{"compound": "SiO2-on-GaN heterostructure with (1-100) substrate orientation", "system": "N atom (bonded to 3 Ga at 1.92 to 1.93 Å; 0.0 Å from the defect's centre; 1.0 Å into the GaN from the interface) at an N dangling bond (backed by three Ga) (charge 0; spin moment 1 μB; 1.0 Å into the GaN from the interface) in a stack", "method": "HSE", "remark": "one small model of the interface", "intrinsic-atomic-orbital (IAO) charge of N (ground state) [e]": -0.57}
{"compound": "Si3N4 on polar Al0.25Ga0.75N surfaces", "system": "N atom (bonded to 4 Si at 1.82 to 1.99 Å; 4.8 Å from the defect's centre; 3.6 Å into the amorphous Si3N4 from the interface at the metal face (0001) of Al0.25Ga0.75N) at an N vacancy (charge +3; 1.2 Å into the amorphous Si3N4 from the interface at the metal face (0001) of Al0.25Ga0.75N) in a stack", "method": "HSE", "remark": "one small model of the interface", "intrinsic-atomic-orbital (IAO) charge of N (ground state) [e]": -1.00}